formula & case & theory & remark & spin-up minus spin-down s-electron count in the atomic PAW sphere [electrons] & p-electron spin moment of the atom within its PAW sphere [electrons] \\
\hline
amorphous InGaZnO$_{4}$ quenched at 270 K/ps & O atom (neighbours Ga at 1.82 Å (which has 3 O), Ga at 1.89 Å (4 O), In at 2.11 Å (6 O); 2.33 Å from the defect) at an O vacancy (charge +1; the missing O was bonded to 1 In, 1 Ga and 2 Zn; nearest metals Ga at 1.8 Å, Zn at 2.1 Å, In at 2.3 Å, Zn at 2.7 Å and Ga at 3.5 Å) & DFT (r2SCAN) & a learned potential made the glass; it may ionize in a larger cell; this form is never the stable one in HSE06 & 0.007 & 0.033 \\